| Formula | System | Functional | Remark | Result |
|---|---|---|---|---|
| hydroxylated α-Al<sub>2</sub>O<sub>3</sub>(0001) surface bearing 15.3 bridging OH per nm² | reaction O-H* + TiCp(NMe2)3 → O-Ti(C5H5)(NMe2)2* + HNMe2 (first ligand exchange), 1.37 nm² cell | rev-vdW-DF2//r²SCAN+rVV10 | not checked against measurements; includes a rearrangement after desorption; other bonds change too | ΔE<sub>des</sub> (gaseous product) -0.51 eV |
| fluorinated m-ZrO<sub>2</sub>(-111) at 18.0 F/nm² | etch step *ZrF4 + *O + HF(g) + HF(g) → *ZrF4-F + *O-H + HF(g) (HF splitting its H-F bond over ZrF4 and O, with a second HF as the proton's relay), at a site with one Zr that starts bonded to O at 1.97, O at 1.99, O at 2.24, F at 2.02, F at 2.07, F at 2.16 and F at 2.36 Å, 1.33 nm² cell | RPBE//r²SCAN+rVV10 | not checked against measurements; a better way to the gas may need less; the surface is metastable, as it has a lower form | E<sub>des</sub> of the gaseous product 0.12 eV |
| Si(111) with one H bonded to every outermost Si atom | etch step (*Si)SiI3 + I(g) → *Si• + SiI4(g) (I• breaking the last Si-Si back bond; once the site has reacted with 2 HI), 1.15 nm² cell | r²SCAN+rVV10 | not checked against measurements; other bonds change too; the path was followed in a higher electronic state | E<sub>des</sub>(product) 0.43 eV |
| hydroxylated (101) face of α-cristobalite (SiO<sub>2</sub>) bearing 4.9 Q³ silanols per nm² | etch step (*NH)Si(CH3)3 + H2O(g) → *NH2 + Si(CH3)3(OH)(g) (H2O breaking the last Si-N back bond), 1.63 nm² cell | rev-vdW-DF2//r²SCAN+rVV10 | not checked against measurements; a better way to the gas may need less | E<sub>des</sub> of the gaseous product 0.62 eV |
| β-Si<sub>3</sub>N<sub>4</sub>(0001) surface with 6.0 F atoms and 6.0 NH groups per nm² | etch step (*N)2(*NH)SiF + HF(g) + H2O(g) → (*N)(*NH)SiF2 + *NH + H2O(g) (HF breaking the Si-N back bond (to *N), with H2O as the proton's relay), 1.50 nm² cell | r²SCAN+rVV10 | not checked against measurements; a better way to the gas may need less | E<sub>des</sub> of the gaseous product 0.47 eV |